DFT results

Crystal & Space group & Method & Result \\
\hline
rhombohedral MgTa2C & R-3m, no. 166 & DFT-PBEsol & mean ρ0 × λ over crystal directions 25.19 10⁻¹⁶ Ω m²; resistivity–mean free path product in the basal plane 26.09 10⁻¹⁶ Ω m²; ρ0λ along c 23.56 10⁻¹⁶ Ω m²; Poisson's ratio (Hill) 0.316; isotropic aggregate VP 4.630 km s⁻¹; shear sound speed (polycrystalline) 2.404 km s⁻¹ \\
CdAgCu & I4mm & DFT-PBEsol & mean ρ0 × λ over crystal directions 8.181 10⁻¹⁶ Ω m²; resistivity–mean free path product in the basal plane 7.803 10⁻¹⁶ Ω m²; ρ0λ along c 9.060 10⁻¹⁶ Ω m²; Poisson's ratio (Hill) 0.388 \\
TiIn3 & I4/mmm & DFT-PBEsol & mean ρ0 × λ over crystal directions 17.40 10⁻¹⁶ Ω m²; resistivity–mean free path product in the basal plane 16.91 10⁻¹⁶ Ω m²; ρ0λ along c 18.48 10⁻¹⁶ Ω m²; Poisson's ratio (Hill) 0.263; isotropic aggregate VP 4.314 km s⁻¹; shear sound speed (polycrystalline) 2.446 km s⁻¹ \\
NbAuIn2 & P4/mmm & DFT-PBEsol & mean ρ0 × λ over crystal directions 20.45 10⁻¹⁶ Ω m²; resistivity–mean free path product in the basal plane 21.33 10⁻¹⁶ Ω m²; ρ0λ along c 18.91 10⁻¹⁶ Ω m²; Poisson's ratio (Hill) 0.324; isotropic aggregate VP 4.215 km s⁻¹; shear sound speed (polycrystalline) 2.151 km s⁻¹ \\
tetragonal ZrTaRu2 & P4/mmm, no. 123 & DFT-PBEsol & mean ρ0 × λ over crystal directions 9.105 10⁻¹⁶ Ω m²; resistivity–mean free path product in the basal plane 11.47 10⁻¹⁶ Ω m²; ρ0λ along c 6.449 10⁻¹⁶ Ω m²; Poisson's ratio (Hill) 0.363; isotropic aggregate VP 5.098 km s⁻¹; shear sound speed (polycrystalline) 2.367 km s⁻¹ \\
AuAgCu2 & I4/mmm & DFT-PBEsol & mean ρ0 × λ over crystal directions 8.179 10⁻¹⁶ Ω m²; resistivity–mean free path product in the basal plane 8.264 10⁻¹⁶ Ω m²; ρ0λ along c 8.014 10⁻¹⁶ Ω m²; Poisson's ratio (Hill) 0.387; isotropic aggregate VP 4.025 km s⁻¹; shear sound speed (polycrystalline) 1.730 km s⁻¹ \\
tetragonal BaSr2Zn & P4/mmm, no. 123 & DFT-PBEsol & mean ρ0 × λ over crystal directions 18.20 10⁻¹⁶ Ω m²; resistivity–mean free path product in the basal plane 18.44 10⁻¹⁶ Ω m²; ρ0λ along c 17.75 10⁻¹⁶ Ω m²; Poisson's ratio (Hill) 0.223; isotropic aggregate VP 2.776 km s⁻¹; shear sound speed (polycrystalline) 1.658 km s⁻¹ \\
tetragonal TiAg2Sb & P4/mmm, no. 123 & DFT-PBEsol & mean ρ0 × λ over crystal directions 14.87 10⁻¹⁶ Ω m²; resistivity–mean free path product in the basal plane 11.54 10⁻¹⁶ Ω m²; ρ0λ along c 35.23 10⁻¹⁶ Ω m²; Poisson's ratio (Hill) 0.328; isotropic aggregate VP 4.412 km s⁻¹; shear sound speed (polycrystalline) 2.235 km s⁻¹ \\